Computed values

O vacancy in low-density a-InGaZnO₄ (density 5.53 g/cm³), Fermi level at the conduction band minimum, against ½O2 by HSE06 (relaxed in HSE06) (remark: a learned potential made the glass; not checked against measurements) => σ(E_f) over sites, q = +2 0.62 eV